Sn₃SSe₃Te₂, selenium-site arsenic (As(Se)) (site 3 of 3) in a sheet, dopant: As, 11.1% by r2SCAN → calculated energy gap between occupied and unoccupied states 0.000 eV